crystal  space group  system  method  remark  result
Hf3ZrO8  Amm2, #38  -  PBEsol  doubtful  hole effective mass mh* harmonically averaged over directions 1.273 m0
Sc2Ti2S7  C2/m, #12  -  MACE-MPA-0 (machine-learned potential)  -  polycrystalline shear modulus in the Voigt-Reuss-Hill approximation 18.55 GPa; E_VRH 48.84 GPa; Poisson's ratio (Hill) 0.316; longitudinal sound velocity vl (polycrystalline) 5.179 km/s; isotropic aggregate VS 2.684 km/s; Debye temperature from elastic wave velocities 309.9 K
lithium niobate-type magnesium titanate  -  -  rigid-ion Morse (force field)  -  polycrystalline shear modulus in the Voigt-Reuss-Hill approximation 103.8 GPa; E_VRH 264.4 GPa; stiffness matrix element C11 344.9 GPa; stiffness matrix element C12 127.1 GPa; stiffness matrix element C13 119.4 GPa; stiffness matrix element C33 333.3 GPa
YSiGeNbO8  I-4m2  -  r2SCAN  -  atomic volume 11 A^3/atom
Pb2ScVO6  P4/mmm, #123  -  PET-OMat-S (machine-learned potential)  -  bulk elastic modulus 143 GPa
rhombohedral silver antimony telluride  -  -  SCAN  -  N(E) within ~0.2 eV of EF 0.274 states/eV per atom; average band velocity magnitude at EF 7.450 10⁵ m/s
GaAl4Sb5  R3m, #160  -  PET-OMat-S+D3(BJ) (machine-learned potential)  -  formation energy -0.1 eV/atom
Pb2GaVO6  P4/mmm, #123  P = 12 GPa  PBE  -  dilatation ΔV/V -6.322 %